Within r²SCAN+rVV10, Ga3Br5 (C2/m, monoclinic) is found to have a mean atomic volume of 32.0 Å³/atom.
Ca2OSe (P4/nmm) was studied in r²SCAN, where its mean atomic volume equals 20.6 Å³/atom.
CaCuZnMnSe4 (R3m, rhombohedral) was studied in r²SCAN, where its mean atomic volume equals 22.6 Å³/atom.
Within r²SCAN, SrCoN (Cmcm, orthorhombic) is found to have a mean atomic volume of 17.8 Å³/atom.
Within r²SCAN+rVV10, CrSn3P4 (P2/c, monoclinic) is found to have a mean atomic volume of 21.8 Å³/atom.
Within r²SCAN, NiAl2O4 (I-42d, tetragonal) is found to have a mean atomic volume of 9.2 Å³/atom.
Within r²SCAN, Au2TiSi (Cmcm) is found to have a mean atomic volume of 16.3 Å³/atom.
Within r²SCAN, V6ZnSn (Amm2, orthorhombic) is found to have a mean atomic volume of 14.5 Å³/atom.